Simulation summary

[r2SCAN + spin-orbit coupling] C₂₀H₁₂FeN₈Pt in P1̄: intrinsic charge-carrier density (n_i, 900 K) = 6.2e+16 cm^-3
[r2SCAN+rVV10] FPtSe₂ in P1̄, at T = 300 K: 100 × F_cubic/F_harmonic at classical thermal displacements = 16, percentage share of four-phonon interactions in the scattering of heat-conducting phonons = 16, wave-like tunneling share of κ_L in percent = 3
[r2SCAN meta-GGA] wolframite-type NbO₄Sc, inner-shell 1s electrons of O atoms, reference: IrO2, in space group 136: binding energy E_B (E_VBM = 0) = 527.60 eV, binding energy shift ΔE_B = -2.40 eV, ΔBE (initial-state contribution) = -3.73 eV, final-state relaxation component of ΔBE = 1.34 eV
[r2SCAN+rVV10] monoclinic NbTe₂ in C2/m, at T = 300 K (remark: metallic, and in good metals electrons carry most of the heat; the lattice part leaves out scattering by electrons, so may be too high): electronic contribution to the thermal conductivity (WF law, PBEsol with SOC, 300 K) = 7.5 W m-1 K-1, κ_L along a = 2.7 W m-1 K-1, κ_lat (b axis) = 6.8 W m-1 K-1, lattice thermal conductivity along [001] = 3.9 W m-1 K-1; vs expt.: thermal conductivity = 0.019 W/(cm K) (ceramic, 300 K, sintered bar)
[r2SCAN meta-GGA] Ca₂Cu₂S₅Zr in C2/m: rms vibrational amplitude of calcium along a single axis at T = 0 K = 0.059 angstrom, rms vibrational amplitude of copper along a single axis at T = 0 K = 0.051 angstrom, rms vibrational amplitude of zirconium along a single axis at T = 0 K = 0.041 angstrom, rms vibrational amplitude of sulfur along a single axis at T = 0 K = 0.052 angstrom
[r2SCAN meta-GGA] As₂Hf₃Ni₄Sb₂ in I4̄2m, at T = 600 K: frequency at 50% cumulative lattice thermal conductivity for 100 nm grains = 60 cm⁻¹, frequency at 90% cumulative lattice thermal conductivity for 100 nm grains = 122 cm⁻¹
[r2SCAN meta-GGA] MgSSeZn in R3m: average on-site IFC (Mg) = 110 N/m, average on-site IFC (Zn) = 100 N/m, average on-site IFC (Se) = 131 N/m, average on-site IFC (S) = 135 N/m
[r2SCAN meta-GGA] GeNb₈ in Fmmm: superconducting critical temperature T_c at μ* = 0.10 = 8.1 K, superconducting critical temperature T_c at μ* = 0.16 = 4.9 K